Q: What does GGA-PBEsol give for BaPbTi2O6 [Amm2] (at 9 gigapascals)?
A: The largest Pb–ligand distance in the first coordination shell is 2.817 Å and the change in cell volume is -5.805 %.

Q: What does GGA-PBEsol give for Pb2ZrTiO6 [Pmm2]?
A: The largest Pb–ligand distance in the first coordination shell is 2.902 Å.

Q: What does GGA-PBE give for MgPbGe2N4 [Cm] (at 2.5 gigapascals)?
A: The largest Pb–ligand distance in the first coordination shell is 2.403 Å and the change in cell volume is -2.688 %.

Task: estimate the GGA-PBEsol result for SnPbGeSi [Pmm2] (-3% (001) biaxial strain).
Answer: largest Pb–ligand distance in the first coordination shell 2.688 Å and out-of-plane strain ε⊥ for the (001) orientation 2.947 %